GGA-PBE gives the neutral point defect Si_Sn in Mg2SnSiN4 (I-4) (32-atom cell, from the pure elements) (remark: doubtful: it includes the strain energy of another functional's geometry) a formation energy of -2.96 eV.

SevenNet-0 (machine-learned potential) predicts that the neutral point defect Sn_Ge (4-fold site) in SnGe4SiN8 (C2/m) (28-atom cell, from the pure elements) has a formation energy of 0.58 eV.

MACE-MPA-0 (machine-learned potential) gives the neutral point defect V_Cu in ScCuS2 (scandium copper sulfide) (P3m1) (36-atom cell, from the pure elements) a formation energy of -0.11 eV.

GGA-PBEsol predicts that a neutral O interstitial in galena (PbS) (Fm-3m) (32-atom cell, S-rich) (remark: doubtful: it includes the strain energy of another functional's geometry) has a formation energy of -0.64 eV.

LDA predicts that the neutral point defect V_Si in Heusler MnCo2Si (Fm-3m) (32-atom cell, from the pure elements) has a formation energy of 3.59 eV.

PET-OMat-S (machine-learned potential) predicts that the neutral point defect V_P (site 1 of 2) in α-CdP2 (24-atom cell, P-rich) has a formation energy of 1.70 eV.

MACE-MPA-0 (machine-learned potential) gives a neutral Li interstitial in β-MoSi2 (P6222) (27-atom cell, Mo-rich) a formation energy of 3.18 eV.

PET-OMat-S (machine-learned potential) gives the neutral point defect Si_C in Si2CGe (P6_3mc) (32-atom cell, from the pure elements) a formation energy of -0.08 eV.

PET-OMAD-S (machine-learned potential) predicts that the neutral point defect Li_i in SnSiGe2 (Pmm2) (32-atom cell, from the pure elements) has a formation energy of -0.31 eV.

r²SCAN+SOC gives a neutral C vacancy (next to 6 Ta) in Ta2NbC3 (P-3m1) (24-atom cell, from the pure elements) (remark: doubtful: it includes the strain energy of another functional's geometry) a formation energy of 0.83 eV.

PET-OMat-S+D3(BJ) (machine-learned potential) predicts that the neutral point defect Br_i in GaSBr (Pmmn) (24-atom cell, from the pure elements) has a formation energy of 1.45 eV.

PET-OMat-S+D3(BJ) (machine-learned potential) predicts that a neutral Zn vacancy in ZnAl2O4 spinel (Fd-3m) (28-atom cell, from the pure elements) has a formation energy of 6.48 eV.

AM05 gives the neutral point defect In_Al in In2AlP2Sb (Imm2) (30-atom cell, from the pure elements) (remark: doubtful: it includes the strain energy of another functional's geometry) a formation energy of 0.25 eV.

r²SCAN predicts that the neutral point defect V_Al (site 2 of 3) in Al2O3 (aluminum oxide) (R-3) (40-atom cell, Al-rich) has a formation energy of 13.69 eV.

GGA-PBEsol predicts that the neutral point defect V_N (site 2 of 4) in GeSi2N4 (Cc) (28-atom cell, from the pure elements) has a formation energy of 3.41 eV.

PET-MAD-S 1.6 (machine-learned potential) gives the neutral point defect V_C (site 1 of 2) in Ge2SiC (Cm) (32-atom cell, from the pure elements) a formation energy of 1.03 eV.